We ran SevenNet-l3i5 (machine-learned potential) on Nb₂MnVPt₄ [Cmmm, orthorhombic] (remark: without LO-TO splitting) and found that its highest zone-center phonon frequency is 224 cm-1.
We ran MACE-MPA-0 (machine-learned potential) on ZnCN2 [I-42d] (at 2 GPa) (remark: without LO-TO splitting) and found that its highest zone-center phonon frequency is 2125 cm-1.
When copper metasilicate (CuSiO₃) [Pmma, orthorhombic] (+1% biaxial strain parallel to (001), zero out-of-plane strain) is calculated with r2SCAN+D3(BJ) (remark: not the ground state; without LO-TO splitting), the highest zone-center phonon frequency is 1090 cm-1.
When BaSrPtI [P21/m] is calculated with HSEsol (remark: without LO-TO splitting), the highest zone-center phonon frequency is 135 cm-1.